DFT results

In2C3Te3 (P-3m1, No. 164) by r2SCAN+rVV10, harmonic => frequency of the lowest-lying optic mode at the Brillouin-zone centre (r²SCAN, imaginary taken as negative) 9 cm-1, r2SCAN wavenumber of the highest optical mode at Γ excluding the non-analytical term 1537 cm-1, lowest r2SCAN vibrational frequency among modes that double the unit cell (negative for an imaginary mode) 2 cm-1, maximum phonon frequency (r2SCAN) 1576 cm-1
Hf2O (P-31m, No. 162), (11-22) face by GGA-PBEsol => surface energy σ 2.04 J/m²
CuHg2AlTe4 (Pmn21) by AMSET without the carriers' screening of phonons (r2SCAN's bands fitted to HSE06's, with spin-orbit coupling) => AMSET electron drift mobility at room temperature 750 cm²/(V s), peak n-type thermoelectric power factor S²σ at room temperature from AMSET 3.6 μW/(cm K²), Seebeck coefficient calculated with AMSET at room temperature and an electron concentration of 10¹⁹ cm⁻³ -65 uV/K, peak dimensionless figure of merit for electron carriers at room temperature with an assumed phonon thermal conductivity κ_ph 0.10, AMSET-calculated n-type mobility at room temperature along the axis with the second-highest mobility 686 cm²/(V s), inverse electron lifetime due to polar phonons in the impurity-free crystal at room temperature 26.3 per ps
La3CuNi2O9 (P-3c1, No. 165) by r²SCAN => magnetic moment 0.00 μB/atom
Ag2SiO3 (P212121) by HSE06 with spin-orbit coupling, on the junction's k-mesh => calculated E_g of the junction material (with SOC) 2.01 eV
SnGeSe2 (Pmn21, No. 31) by r²SCAN => electron density-of-states effective mass 0.79 m0, m*_DOS,h 0.66 m0, minimum interband spacing to the next-higher band over near-edge electron states 0.52 eV, minimum directional electron effective mass 0.11 m0, heaviest principal electron mass 0.62 m0, abs(E_c↑ − E_c↓) 0.00 eV
BaAs (P-62m) by r2SCAN+rVV10 => formation energy per atom -1.30 eV per atom
MgTi5B4N4 (R-3m, No. 166), spin-orbit: if heavy by r²SCAN => electrical resistivity due to phonon scattering at room temperature in the direction of highest conductivity (r²SCAN plus any spin-orbit coupling correction) 53.82 μΩ-cm, resistivity anisotropy ρ_max/ρ_min (r2SCAN, with any spin-orbit correction) 1.86, phonon-limited electrical resistivity at 77 K from the Ziman formula 4.11 μΩ-cm, d ln ρ_e-ph/dT at room temperature (r2SCAN, SOC-corrected where applicable) 0.457 % per K, Drude relaxation time at room temperature (r2SCAN, with any spin-orbit correction) 7.4 fs, ħω_p (r2SCAN, incl. any SOC correction) 3.22 eV